First-principles data

At the r2SCAN with half a core hole level, an O atom (neighbours Ga at 1.82 Å (which has 4 O), In at 2.10 Å (4 O), In at 2.23 Å (5 O); 3.16 Å from the defect) at an O vacancy (charge +2; the missing O was bonded to 1 In and 2 Zn; nearest metals In at 2.3 Å, Zn at 2.5 Å, Zn at 2.8 Å, Ga at 3.2 Å and Ga at 3.4 Å) in amorphous InGaZnO4 of low density (4.75 g/cm³) (1 eV broadening, energy scale calibrated to ZnO's measured peak) (remark: such values missed their lab check; a learned potential made the glass) shows an O K-edge onset energy (σ = 0.25 Mb) of 530.53 eV, an intensity-weighted mean energy of the O K-edge absorption (528–548 eV) of 538.45 eV, an O K-edge XANES peak energy (peak 1 of 3) of 534.2 eV, an energy of the 2nd of 3 maxima in the oxygen K-edge X-ray absorption spectrum of 538.4 eV and a hν at O K-edge XAS peak 3 of 3 of 544.0 eV.